Computed values

Crystal & Symmetry & System & Functional & Result \\
\hline
SiGe$_{9}$ & I$\bar{4}$m2 & - & MACE-MPA-0 (machine-learned potential) & mean atomic volume 23.0 Å^3/atom \\
C5H3BrN2O2 & P1 & at 4 GPa & DD-r²SCANH+SOC & strong-absorption onset (α = 10 μm⁻¹) 4.192 eV; R(589 nm) 11.00 %; index of refraction at 589 nm 1.993; optical extinction coefficient at a wavelength of 589 nm 0.000; index of refraction at 193 nm 1.946; optical extinction coefficient at a wavelength of 193 nm 0.741 \\